Simulation summary

Crystal; Space group; Theory; Remark; Result
CaPd₂O₄; I4₁/a, No. 88; r2SCAN; -; "magnetisation 0.19 T; spin polarisation at Fermi level -50 %"
ordered Sr₀.₅Ca₀.₅Au₂; P6/mmm, No. 191; r2SCAN; -; "wavelength (dip in reflectance) 400 nm; reflectance (dip in reflectance) 34 %"
Rh₂MnSi; P4/mmm, No. 123; r2SCAN; -; states at the Fermi level 0.19 per eV per atom
Y2Te4SO14; P-1; r2SCAN; -; "shear modulus 27.7 GPa; Young's modulus 70.9 GPa; Poisson ratio 0.28; density 5.17 g/cm³; hydrostatic bulk modulus 50.2 GPa; universal anisotropy index 1.3"
CsAsS; C2/m, No. 12; r2SCAN+rVV10; -; mean electron effective mass 0.36 m_e
SrRhCu₂Ga₄; R3̄m, No. 166; r2SCAN; -; "unscreened plasma energy of free electrons 5.05 eV; least unscreened plasma energy over polarisations 1.07 eV; lowest plasmon 13.36 eV; plasmonic quality −ε1/ε2 at 633 nm 0.26; sunlight absorbed by an opaque piece 40 %; daylight through a 10 nm film 37 %"
Mn₂O₃F; C2, No. 5; r2SCAN+U; -; "plasma frequency 0.79 eV; rms Fermi velocity 1.73 ×10⁵ m/s; resistivity times mean free path 157 ×10⁻¹⁶ Ω m²; lowest plasma frequency 0.61 eV; highest plasma frequency 0.98 eV; resistivity times mean free path along best axis 93.7 ×10⁻¹⁶ Ω m²"
C10H12N2O3S; P-1; r2SCAN+rVV10; -; mean electron effective mass 7.90 m_e
Sr₂LaFe₂O₇; I4/mmm, No. 139; HSE06; -; calculated gap of one spin 2.75 eV
Cu₄Zn₂Ga₃; C2/m, No. 12; r2SCAN; -; "electrons per atom (filled shells, Ga 4p) 2.7; band centre from the Fermi level (filled shells, Ga 4p) -3.82 eV"
C₆H₁₆Br₄N₂Pb; P2₁/c, No. 14; r2SCAN+rVV10; -; formation energy -0.31 eV/atom
BaMgAu; P4/nmm, No. 129; r2SCAN; metallic, and in good metals electrons carry most of the heat; "electronic thermal conductivity by Wiedemann Franz at 300 K 24 W/(m K); bulk over shear modulus 2.06; longitudinal sound speed 2.16 km/s; transverse sound speed 1.17 km/s; mean sound speed 1.31 km/s; Debye temperature 125 K; minimum lattice thermal conductivity 0.26 W/(m K)"
Sc₅AuGa₂; I4/mcm, No. 140; r2SCAN; -; volume 20.9 Å³/atom
Zn₃Co₂Al₄O₁₂; C2/m, No. 12; HSE06; -; calculated band gap with spin-orbit coupling 4.40 eV
Pd7AlP2Te2; I4/mmm; r2SCAN; -; "reflectance (450 nm) 64 %; reflectance (550 nm) 71 %; reflectance (633 nm) 69 %; reflectance (650 nm) 69 %"
Sc4Ni3Zn; P4/mmm; r2SCAN; metallic, and in good metals electrons carry most of the heat; "bulk over shear modulus 2.38; longitudinal sound speed 5.56 km/s; transverse sound speed 2.89 km/s; mean sound speed 3.23 km/s; Debye temperature 380 K; minimum lattice thermal conductivity 0.98 W/(m K)"
CuCo2Fe3(PO4)6; R3; r2SCAN+U; -; "nearest neighbours (P–O) 1.51 Å; nearest neighbours (Fe–O) 1.90 Å; nearest neighbours (Cu–O) 1.91 Å; nearest neighbours (Co–O) 2.04 Å"
Zr₄SiTe₂; I4/mcm, No. 140; r2SCAN; -; "electrons per atom (filled shells, Zr 4d) 3.3; band centre from the Fermi level (filled shells, Zr 4d) -1.96 eV; electrons per atom (filled shells, Si 3p) 2.8; band centre from the Fermi level (filled shells, Si 3p) -3.44 eV; electrons per atom (filled shells, Te 5s) 1.7; band centre from the Fermi level (filled shells, Te 5s) -12.51 eV"
SrAg₂ZnF₈; P1̄, No. 2; r2SCAN; -; "electrons per atom (filled shells, Ag 4d) 9.3; band centre from the valence band top (filled shells, Ag 4d) -2.37 eV; electrons per atom (filled shells, Zn 3d) 9.9; band centre from the valence band top (filled shells, Zn 3d) -3.73 eV; electrons per atom (filled shells, F 2p) 5.7; band centre from the valence band top (filled shells, F 2p) -3.07 eV"
HoTiSi; P4/nmm, No. 129; r2SCAN; -; "field gradient Vzz (Ti) -0.92 ×10²¹ V/m²; field gradient's asymmetry (Ti) 0.00; quadrupole coupling size (Ti) 5.47 MHz; highest NQR line (Ti) 1.17 MHz; field gradient Vzz (Si) 0.38 ×10²¹ V/m²; field gradient's asymmetry (Si) 0.00"
KRhF₄; C2/c, No. 15; HSE06; -; calculated band gap 3.20 eV
Ag₅AuZn₆; Immm, No. 71; r2SCAN; -; "shear modulus 23.2 GPa; Young's modulus 65.0 GPa; Poisson ratio 0.40; density 10.1 g/cm³; hydrostatic bulk modulus 110 GPa; universal anisotropy index 23"
Cu₂ZnNiTe₄; I4̄2m, No. 121; r2SCAN+rVV10; -; formation energy -0.14 eV/atom
LaTaRh₂Sb₂; Pmn2₁, No. 31; r2SCAN; -; volume 22.6 Å³/atom